Relaxed structures from a DFT study of O on C's site at the 30° Shockley partial in C (Fd-3m)

They can include metastable forms and reference structures, such as a clean host or a free molecule. Learned potentials proposed many of the starting structures, and made any amorphous part.

The defect in the dipole's cell (C575O, charge +2), relaxed in r2SCAN:
576
Lattice="13.4648 -12.3769 0.6472 12.7765 12.3769 -0.4994 0 0 10.0687" pbc="T T T"
C 7.856 5.919 -0.177
C 10.813 3.853 -0.057
C 16.621 4.382 -0.076
C 12.256 5.909 -0.055
C 16.61 5.913 -0.086
C 9.327 6.431 -0.111
C 13.71 6.421 -0.051
C 18.055 6.431 -0.129
C 9.341 7.984 -0.094
C 9.402 1.783 -0.024
C 13.778 1.8 0.014
C 10.849 2.31 -0.017
C 15.214 2.321 -0.01
C 15.181 3.86 -0.043
C 12.267 4.367 -0.045
C 13.718 7.961 -0.036
C 10.815 8.486 -0.044
C 15.169 8.47 -0.045
C 10.854 10.03 0.005
C 15.191 10.01 -0.009
C 12.326 10.545 0.031
C 8.116 -0.292 0.133
C 12.401 -0.262 0.088
C 9.508 0.238 0.077
C 13.836 0.257 0.068
C 8.142 -1.853 0.205
C 18.384 -4.358 0.308
C 6.736 -3.941 0.311
C 6.734 -2.454 0.302
C 5.28 -4.429 0.374
C 19.859 -3.829 0.377
C 19.861 -2.25 0.353
C 3.85 -1.86 0.466
C 21.382 -1.773 0.586
C 3.883 -0.281 0.559
C 2.501 0.251 0.623
C 2.627 1.815 0.742
C 25.872 -0.264 0.765
C 21.589 -0.229 0.8
C 24.45 0.267 0.799
C 4.128 2.317 0.804
C 4.161 3.864 0.864
O 20.247 0.439 1.042
C 21.677 2.383 0.974
C 21.682 3.914 1.002
C 5.644 4.359 0.978
C 7.121 6.446 1.045
C 20.244 1.939 1.057
C 8.607 3.844 1.139
C 18.792 4.404 1.109
C 18.785 5.928 1.108
C 6.025 -0.436 1.2
C 7.182 1.745 1.155
C 8.638 2.295 1.187
C 17.382 2.339 1.202
C 13.003 3.854 1.224
C 17.355 3.875 1.172
C 10.07 4.365 1.178
C 14.45 4.37 1.214
C 10.061 5.914 1.167
C 14.437 5.908 1.204
C 11.525 6.424 1.198
C 15.885 6.421 1.184
C 11.537 7.969 1.216
C 15.888 7.954 1.193
C 12.999 8.479 1.232
C 14.585 -0.257 1.339
C 18.892 -0.221 1.298
C 11.66 0.252 1.335
C 16.023 0.268 1.311
C 11.594 1.795 1.267
C 15.955 1.809 1.252
C 13.038 2.313 1.259
C 13.033 10.022 1.275
C 14.49 10.537 1.277
C 11.746 -10.542 1.383
C 13.205 -10.028 1.385
C 13.239 -8.484 1.429
C 14.703 -7.974 1.446
C 13.237 -3.859 1.442
C 13.203 -2.317 1.409
C 10.289 -1.815 1.418
C 14.649 -1.8 1.402
C 10.228 -0.271 1.361
C 7.346 0.203 1.351
C 10.352 -7.961 1.467
C 10.354 -6.427 1.479
C 14.715 -6.428 1.466
C 11.802 -5.913 1.46
C 16.18 -5.917 1.497
C 11.79 -4.375 1.451
C 16.172 -4.366 1.487
C 8.887 -3.882 1.495
C 17.64 -3.844 1.527
C 8.861 -2.344 1.464
C 17.605 -2.29 1.479
C 6.008 -1.909 1.549
C 19.087 -1.741 1.514
C 19.118 -6.451 1.62
C 7.457 -5.936 1.558
C 7.45 -4.416 1.555
C 20.596 -4.363 1.687
C 4.557 -3.917 1.656
C 4.571 -2.393 1.671
C 22.076 -3.867 1.796
C 4.735 0.213 1.793
C 22.108 -2.319 1.857
C 23.605 -1.82 1.919
C 1.78 -0.272 1.862
C 0.36 0.258 1.899
C 23.709 -0.256 2.039
C 22.3 0.29 2.089
C 4.864 1.765 2.059
C 22.372 1.852 2.194
C 6.385 2.248 2.303
C 6.384 3.824 2.286
C 19.519 3.909 2.349
C 20.963 4.417 2.289
C 7.856 5.92 2.34
C 19.522 2.388 2.358
C 7.858 4.355 2.357
C 16.625 4.379 2.441
C 16.612 5.913 2.429
C 9.326 6.432 2.406
C 18.058 6.429 2.387
C 9.338 7.987 2.425
C 18.192 0.304 2.545
C 9.393 1.782 2.496
C 13.781 1.799 2.529
C 18.113 1.839 2.463
C 10.846 2.308 2.501
C 15.218 2.319 2.506
C 10.811 3.851 2.46
C 15.184 3.859 2.472
C 12.266 4.367 2.472
C 12.255 5.909 2.462
C 13.711 6.421 2.466
C 13.72 7.963 2.48
C 10.813 8.488 2.474
C 15.174 8.473 2.471
C 10.849 10.032 2.525
C 15.204 10.015 2.506
C 12.321 10.545 2.549
C 13.91 -10.551 2.63
C 12.407 -0.261 2.602
C 16.762 -0.247 2.593
C 9.469 0.24 2.607
C 13.843 0.256 2.583
C 11.041 -10.017 2.668
C 15.384 -10.036 2.654
C 11.067 -8.477 2.707
C 15.424 -8.492 2.706
C 12.52 -7.967 2.698
C 12.528 -6.426 2.714
C 13.985 -5.914 2.718
C 9.618 -4.387 2.742
C 13.973 -4.371 2.71
C 11.058 -3.865 2.71
C 15.43 -3.856 2.723
C 11.027 -2.325 2.678
C 15.395 -2.313 2.685
C 8.119 -1.835 2.727
C 12.464 -1.805 2.655
C 16.848 -1.787 2.694
C 8.024 -0.3 2.661
C 16.899 -7.989 2.755
C 8.184 -6.44 2.793
C 16.912 -6.435 2.775
C 9.629 -5.92 2.751
C 18.383 -5.924 2.841
C 18.383 -4.36 2.827
C 6.717 -3.899 2.832
C 6.701 -2.354 2.823
C 5.277 -4.421 2.89
C 19.856 -3.833 2.896
C 19.863 -2.261 2.886
C 3.884 -1.859 2.98
C 21.379 -1.781 3.106
C 3.988 -0.301 3.063
C 2.548 0.245 3.122
C 25.86 -0.264 3.285
C 21.51 -0.234 3.302
C 24.434 0.268 3.324
C 2.639 1.811 3.253
C 4.133 2.309 3.316
C 4.164 3.861 3.378
C 21.673 2.391 3.499
C 21.684 3.912 3.522
C 5.644 4.357 3.493
C 20.247 0.425 3.598
C 20.253 1.884 3.6
C 18.791 4.401 3.634
C 18.785 5.926 3.625
C 7.12 6.446 3.562
C 7.16 1.738 3.682
C 8.631 2.289 3.706
C 17.38 2.337 3.729
C 8.603 3.841 3.656
C 13.004 3.854 3.74
C 17.354 3.874 3.691
C 10.068 4.364 3.695
C 14.45 4.369 3.73
C 10.061 5.913 3.683
C 14.437 5.907 3.72
C 11.525 6.424 3.714
C 15.884 6.42 3.7
C 11.537 7.969 3.731
C 15.887 7.952 3.711
C 13 8.479 3.748
C 11.664 0.251 3.843
C 16.016 0.266 3.835
C 11.596 1.795 3.781
C 15.953 1.809 3.771
C 13.039 2.313 3.774
C 13.035 10.022 3.789
C 14.493 10.537 3.789
C 11.74 -10.542 3.904
C 13.201 -10.028 3.903
C 13.237 -8.484 3.947
C 13.202 -2.318 3.926
C 10.291 -1.815 3.929
C 14.647 -1.8 3.92
C 10.235 -0.27 3.868
C 14.582 -0.258 3.856
C 18.966 -0.221 3.867
C 7.27 0.202 3.935
C 10.351 -7.959 3.986
C 14.701 -7.974 3.964
C 10.354 -6.426 3.997
C 14.713 -6.429 3.983
C 11.802 -5.913 3.977
C 16.178 -5.919 4.015
C 11.79 -4.375 3.969
C 16.17 -4.369 4.005
C 8.888 -3.883 4.006
C 13.237 -3.859 3.959
C 17.635 -3.848 4.046
C 8.863 -2.345 3.975
C 17.607 -2.299 4.002
C 19.076 -1.756 4.043
C 19.118 -6.452 4.137
C 7.457 -5.938 4.067
C 7.451 -4.418 4.061
C 20.594 -4.363 4.207
C 4.553 -3.92 4.177
C 4.561 -2.4 4.206
C 5.983 -1.906 4.159
C 22.074 -3.865 4.318
C 22.103 -2.312 4.379
C 23.597 -1.816 4.439
C 1.791 -0.272 4.366
C 4.657 0.219 4.376
C 0.369 0.258 4.403
C 5.969 -0.433 4.523
C 23.688 -0.254 4.565
C 22.259 0.306 4.644
C 4.842 1.775 4.588
C 22.361 1.856 4.722
C 6.377 2.259 4.824
C 6.381 3.827 4.804
C 20.96 4.418 4.809
C 19.52 2.377 4.901
C 19.516 3.905 4.875
C 7.857 4.356 4.874
C 7.856 5.919 4.857
C 16.61 5.913 4.946
C 9.327 6.431 4.923
C 18.056 6.43 4.902
C 9.341 7.983 4.94
C 9.402 1.783 5.01
C 13.777 1.8 5.045
C 18.11 1.834 4.986
C 10.849 2.31 5.017
C 15.213 2.32 5.023
C 10.813 3.852 4.976
C 15.181 3.86 4.989
C 12.267 4.367 4.988
C 16.621 4.381 4.957
C 12.256 5.909 4.979
C 13.71 6.421 4.983
C 13.718 7.961 4.997
C 10.816 8.487 4.989
C 15.169 8.47 4.988
C 10.854 10.03 5.039
C 15.191 10.01 5.024
C 13.914 -10.551 5.143
C 12.401 -0.262 5.119
C 16.756 -0.246 5.11
C 9.509 0.238 5.11
C 13.835 0.256 5.1
C 18.177 0.292 5.078
C 12.327 10.545 5.063
C 11.037 -10.018 5.19
C 15.387 -10.038 5.168
C 11.066 -8.477 5.226
C 15.425 -8.493 5.221
C 12.52 -7.968 5.215
C 12.528 -6.427 5.231
C 13.984 -5.915 5.236
C 13.972 -4.372 5.228
C 11.057 -3.864 5.227
C 15.427 -3.858 5.241
C 11.024 -2.324 5.195
C 15.392 -2.315 5.202
C 8.142 -1.853 5.239
C 12.461 -1.805 5.172
C 16.841 -1.79 5.211
C 8.116 -0.292 5.167
C 16.9 -7.991 5.271
C 8.182 -6.435 5.311
C 16.912 -6.437 5.291
C 9.628 -5.918 5.268
C 9.615 -4.385 5.259
C 18.381 -4.363 5.345
C 6.736 -3.942 5.344
C 6.734 -2.455 5.336
C 18.383 -5.926 5.359
C 5.28 -4.43 5.405
C 19.855 -3.834 5.417
C 19.852 -2.261 5.404
C 3.849 -1.86 5.499
C 21.375 -1.771 5.637
C 3.883 -0.282 5.592
C 2.501 0.251 5.656
C 25.876 -0.264 5.792
C 24.457 0.269 5.831
C 2.628 1.815 5.776
C 4.128 2.316 5.838
C 21.505 -0.217 5.906
C 4.161 3.863 5.899
C 21.667 2.393 6.028
C 21.683 3.915 6.042
C 5.644 4.358 6.012
C 18.784 4.42 6.147
C 18.781 5.936 6.141
C 7.121 6.444 6.079
C 6.025 -0.436 6.234
C 7.182 1.745 6.189
C 20.228 1.912 6.155
C 8.638 2.295 6.221
C 17.37 2.344 6.243
C 8.607 3.843 6.173
C 17.349 3.881 6.207
C 10.07 4.365 6.212
C 14.449 4.37 6.248
C 10.062 5.913 6.2
C 14.437 5.908 6.237
C 11.526 6.424 6.231
C 15.884 6.422 6.217
C 11.538 7.969 6.249
C 15.888 7.955 6.226
C 16 0.266 6.349
C 11.594 1.795 6.301
C 15.945 1.811 6.287
C 13.037 2.313 6.292
C 13.003 3.854 6.258
C 13 8.479 6.266
C 13.035 10.022 6.308
C 14.491 10.537 6.31
C 11.751 -10.541 6.418
C 13.207 -10.028 6.418
C 13.201 -2.318 6.443
C 14.643 -1.801 6.436
C 10.228 -0.271 6.395
C 14.575 -0.257 6.371
C 18.885 -0.211 6.365
C 7.346 0.203 6.385
C 11.66 0.252 6.368
C 13.24 -8.484 6.463
C 10.352 -7.957 6.504
C 14.703 -7.975 6.48
C 10.355 -6.425 6.514
C 14.714 -6.43 6.5
C 11.802 -5.912 6.494
C 16.178 -5.92 6.532
C 11.789 -4.374 6.486
C 16.168 -4.372 6.522
C 8.887 -3.881 6.529
C 13.236 -3.859 6.476
C 8.861 -2.344 6.498
C 17.598 -2.303 6.518
C 10.289 -1.815 6.452
C 20.21 0.435 6.495
C 7.456 -5.933 6.593
C 7.45 -4.415 6.589
C 17.631 -3.851 6.563
C 6.008 -1.909 6.583
C 19.055 -1.754 6.552
C 19.118 -6.452 6.655
C 20.596 -4.367 6.721
C 4.556 -3.917 6.689
C 4.571 -2.393 6.704
C 22.079 -3.87 6.831
C 4.735 0.213 6.827
C 22.112 -2.324 6.888
C 1.782 -0.272 6.895
C 0.364 0.259 6.931
C 23.613 -1.821 6.951
C 23.74 -0.257 7.069
C 22.359 0.277 7.132
C 4.864 1.765 7.094
C 22.392 1.857 7.227
C 6.385 2.247 7.338
C 6.385 3.824 7.321
C 20.96 4.428 7.324
C 19.503 2.455 7.397
C 19.502 3.942 7.388
C 7.858 4.354 7.391
C 7.857 5.919 7.375
C 9.328 6.43 7.441
C 18.055 6.436 7.422
C 9.394 1.782 7.531
C 18.095 1.85 7.498
C 10.846 2.308 7.536
C 15.212 2.321 7.541
C 10.811 3.851 7.494
C 15.181 3.861 7.507
C 12.266 4.367 7.506
C 16.62 4.384 7.475
C 12.256 5.909 7.496
C 16.61 5.916 7.464
C 13.711 6.422 7.5
C 9.341 7.983 7.458
C 13.72 7.963 7.514
C 10.816 8.486 7.508
C 15.174 8.473 7.505
C 15.204 10.015 7.54
C 12.405 -0.261 7.637
C 16.727 -0.243 7.629
C 9.469 0.24 7.641
C 13.837 0.257 7.618
C 18.119 0.287 7.575
C 13.777 1.801 7.564
C 10.855 10.029 7.556
C 12.326 10.544 7.583
C 13.914 -10.55 7.664
C 11.05 -10.013 7.703
C 15.386 -10.036 7.688
C 11.072 -8.473 7.741
C 15.424 -8.492 7.74
C 12.523 -7.965 7.732
C 12.53 -6.425 7.748
C 13.972 -4.372 7.745
C 11.058 -3.864 7.744
C 11.026 -2.324 7.713
C 15.389 -2.316 7.72
C 12.462 -1.805 7.69
C 16.835 -1.789 7.727
C 8.024 -0.3 7.695
C 16.899 -7.989 7.79
C 8.184 -6.434 7.827
C 16.912 -6.436 7.809
C 9.63 -5.916 7.785
C 13.984 -5.914 7.753
C 9.618 -4.385 7.776
C 15.426 -3.858 7.758
C 8.119 -1.834 7.761
C 18.383 -5.925 7.876
C 5.276 -4.418 7.925
C 18.382 -4.362 7.86
C 6.716 -3.897 7.866
C 19.858 -3.835 7.929
C 6.701 -2.353 7.857
C 19.862 -2.266 7.908
C 3.884 -1.859 8.015
C 21.398 -1.782 8.136
C 3.988 -0.301 8.097
C 2.548 0.246 8.157
C 20.27 0.431 8.209
C 25.871 -0.264 8.321
C 21.585 -0.227 8.34
C 2.639 1.811 8.288
C 24.456 0.267 8.353
C 4.134 2.309 8.351
C 4.164 3.861 8.413
C 21.681 2.399 8.517
C 5.645 4.357 8.528
C 20.26 1.906 8.566
C 21.689 3.919 8.55
C 7.121 6.445 8.597
C 7.16 1.738 8.716
C 8.631 2.289 8.741
C 8.603 3.84 8.691
C 17.349 3.881 8.727
C 10.069 4.363 8.73
C 18.785 4.42 8.666
C 10.061 5.912 8.718
C 18.781 5.936 8.663
C 11.526 6.423 8.749
C 15.883 6.421 8.736
C 15.886 7.953 8.746
C 18.967 -0.207 8.799
C 11.595 1.796 8.817
C 15.946 1.811 8.807
C 13.038 2.313 8.81
C 17.372 2.343 8.758
C 13.003 3.854 8.775
C 14.449 4.37 8.766
C 14.437 5.908 8.755
C 11.538 7.968 8.766
C 13.001 8.479 8.783
C 13.036 10.022 8.824
C 14.494 10.537 8.825
C 11.751 -10.541 8.935
C 13.207 -10.026 8.938
C 10.235 -0.27 8.903
C 14.575 -0.257 8.895
C 11.663 0.252 8.878
C 16.001 0.267 8.869
C 13.24 -8.483 8.981
C 10.355 -7.954 9.018
C 14.703 -7.973 8.998
C 10.356 -6.423 9.031
C 14.714 -6.428 9.018
C 11.803 -5.911 9.012
C 16.179 -5.918 9.049
C 11.79 -4.374 9.003
C 16.171 -4.369 9.039
C 8.888 -3.881 9.041
C 13.236 -3.859 8.994
C 8.863 -2.344 9.01
C 13.201 -2.318 8.962
C 17.607 -2.296 9.029
C 10.291 -1.815 8.964
C 14.643 -1.8 8.955
C 19.079 -1.743 9.05
C 7.27 0.202 8.97
C 7.457 -5.933 9.101
C 7.451 -4.415 9.096
C 17.637 -3.846 9.078
C 19.119 -6.452 9.171
C 20.596 -4.364 9.238
C 4.552 -3.919 9.213
C 4.561 -2.4 9.242
C 5.982 -1.905 9.194
C 22.077 -3.869 9.35
C 22.112 -2.318 9.402
C 1.792 -0.272 9.404
C 4.656 0.22 9.411
C 0.371 0.258 9.44
C 23.607 -1.82 9.47
C 5.969 -0.433 9.558
C 23.71 -0.255 9.594
C 22.284 0.295 9.631
C 4.842 1.775 9.622
C 22.369 1.856 9.734
C 6.381 3.827 9.839
C 20.963 4.42 9.836
C 6.377 2.259 9.858
C 19.532 2.372 9.886
C 19.52 3.908 9.894
C 7.857 4.356 9.909
C 18.117 1.836 10.007
C 16.765 -0.245 10.131
C 18.203 0.297 10.068
C 13.916 -10.551 10.179
C 11.042 -10.017 10.219
C 15.388 -10.037 10.204
C 12.521 -7.967 10.25
C 11.024 -2.324 10.23
C 15.394 -2.313 10.235
C 12.461 -1.805 10.208
C 16.846 -1.786 10.239
C 11.068 -8.476 10.257
C 15.425 -8.492 10.256
C 16.901 -7.99 10.306
C 8.182 -6.433 10.344
C 12.529 -6.426 10.266
C 16.913 -6.435 10.325
C 9.629 -5.917 10.302
C 13.985 -5.914 10.27
C 9.616 -4.384 10.293
C 13.973 -4.371 10.262
C 11.057 -3.864 10.262
C 15.429 -3.856 10.275
C 18.385 -5.924 10.393
